Simulation summary

InAs (F-43m) with Zr on 3.12% of the In sites (5.6×10²⁰ cm⁻³), periodic array of neutral dopants, at the undoped r2SCAN+rVV10 lattice, site symmetry 222, no spin-orbit coupling; TASK on r2SCAN geometries (remark: not checked against measurements); calculated undoped host band gap 0.654 eV
ZnTe (F-43m) with I on 1.56% of the Te sites (2.8×10²⁰ cm⁻³), periodic array of neutral dopants, at the undoped r2SCAN+rVV10 lattice, no spin-orbit coupling; TASK on r2SCAN geometries (remark: not checked against measurements); calculated undoped host band gap 2.624 eV